| Formula | Space group | System | Method | Result |
|---|---|---|---|---|
| RhSn2 | I4/mcm | Sc substituting for Sn, 1 in 16 | r2SCAN | density of states within about 0.4 eV of the Fermi energy 0.368 states/eV per atom |
| Mg2ZrRh | F-43m, #216 | Va_Rh× center, 32-atom host supercell | rMGGAC | density of states within about 0.4 eV of the Fermi energy 0.704 states/eV per atom |
| ordered Zr3In0.5Al0.5 | Pm-3, #200 | Al_In× center, 32-atom host supercell | r²SCAN+SOC | density of states within about 0.4 eV of the Fermi energy 1.078 states/eV per atom |
| ordered HfSe1.75Te0.25 | P3m1, #156 | Cl_Se center (site 2 of 7), 14.3% Cl doping | optB88-vdW | density of states within about 0.4 eV of the Fermi energy 0.272 states/eV per atom |
| Nb5O2 | I4/mmm, #139 | - | r²SCAN+rVV10 | density of states within about 0.4 eV of the Fermi energy 0.561 states/eV per atom |
| BaAu2In | R-3m, #166 | - | HSE06 | density of states within about 0.4 eV of the Fermi energy 0.462 states/eV per atom |
| Sn6AsP2Se6 | C2/m, #12 | - | OFR2 | density of states within about 0.4 eV of the Fermi energy 0.265 states/eV per atom |
| ZrZn3 | P63/mmc, #194 | - | r²SCAN+SOC | density of states within about 0.4 eV of the Fermi energy 0.375 states/eV per atom |
| Mg7Sc | Fm-3m | neutral Sc vacancy, 64-atom cell | r²SCAN-L | density of states within about 0.4 eV of the Fermi energy 0.692 states/eV per atom |
| ordered W0.8Mo0.2C | P-6m2, #187 | O_C center (site 1 of 3), 2.86% O doping | HSE06 | density of states within about 0.4 eV of the Fermi energy 0.084 states/eV per atom |
| orthorhombic platinum monosilicide | - | Ga_Si center, 25% Ga doping | r2SCAN | density of states within about 0.4 eV of the Fermi energy 0.204 states/eV per atom |
| AgCuPS4 | I-4, #82 | - | OFR2 | density of states within about 0.4 eV of the Fermi energy 0.569 states/eV per atom |
| La2Pt4SnSi3 | C222 | - | HSE06 | density of states within about 0.4 eV of the Fermi energy 0.397 states/eV per atom |
| WCrMn4 | F-43m, #216 | - | r²SCAN+rVV10 | density of states within about 0.4 eV of the Fermi energy 1.266 states/eV per atom |
| B2 VRu | - | - | r2SCAN | density of states within about 0.4 eV of the Fermi energy 1.575 states/eV per atom |
| A15 Cr3Ge | - | Al_Cr center, 1 of 24 replaced | LDA | density of states within about 0.4 eV of the Fermi energy 0.778 states/eV per atom |
| LaYAuSi3 | Fmmm, #69 | Zn_Au center, 1 of 4 replaced | HSE06 | density of states within about 0.4 eV of the Fermi energy 0.278 states/eV per atom |
| uranium trisilicide | Pm-3m, #221 | Hf_U center, 25% Hf doping | mBEEF | density of states within about 0.4 eV of the Fermi energy 0.670 states/eV per atom |
| Hf2MnPd9 | P4/mmm, #123 | Mn_Hf× center, 24-atom host supercell | LDA | density of states within about 0.4 eV of the Fermi energy 0.693 states/eV per atom; spin polarisation of the electronic states near the Fermi level 17.28 %; net magnetic moment of the simulation cell (spin only) 12.15 μ_B; largest local spin magnetic moment μ_spin 3.753 μ_B |
| molybdenum monophosphide | P3m1, #156 | Ca_Mo center, 1 of 18 replaced | PBEsol | density of states within about 0.4 eV of the Fermi energy 0.412 states/eV per atom |
| Nb3In | Pm-3n, #223 | Hg_In center, 1 of 8 replaced | MS2 | density of states within about 0.4 eV of the Fermi energy 1.272 states/eV per atom |
| ordered AlAs0.5Sb0.5 | Cm, #8 | Va_Al× center (next to 1 Al, 2 As and 4 Sb), 32-atom host supercell | HSE06 | density of states within about 0.4 eV of the Fermi energy 0.265 states/eV per atom |
| Sr2Pt3Zn4In | C222, #21 | Ni_Zn center (site 1 of 3), 1 of 12 replaced | HSE06 | density of states within about 0.4 eV of the Fermi energy 0.334 states/eV per atom |
| WNbS4 | P-6m2, #187 | Fe_Nb center, 1 of 4 replaced | rev-vdW-DF2 | density of states within about 0.4 eV of the Fermi energy 0.196 states/eV per atom |